Simulation summary

LiNbO3-type magnesium metatitanate; DFT (r2SCAN); magnetic moment per atom: 0.00 Bohr magnetons per atom
monoclinic BaFeAlO4 (barium iron aluminum oxide) (C2); r2SCAN+U; magnetic moment per atom: 0.00 Bohr magnetons per atom
orthorhombic Ca2Co3Ge4Si (Ibam); DFT (r2SCAN); magnetic moment per atom: 0.11 Bohr magnetons per atom
monoclinic disodium dithionate (Na2S2O6) (P21/c); DFT-PBE; volume: 18.3 Å³/atom